{"compound": "Ru(dmbd)(CO)2* on a-HfO2 (6.7 OH per nm²), formed via Ru(dmbd)(CO)3 → Ru(dmbd)(CO)2* + CO", "system": "reaction Ru(dmbd)(CO)2* + H2 → RuH(CO)2(dmbd·H)*, 1.19 nm² cell, gas at 10 Pa", "method": "transition-state theory on rev-vdW-DF2//r2SCAN+rVV10", "remark": "not checked against measurements; one patch of a glass that a learned potential made; the precursor's own reaction is doubtful", "decadic logarithm of the rate coefficient in s⁻¹ for reaction out of the adsorbed state at 250 °C": -3.6}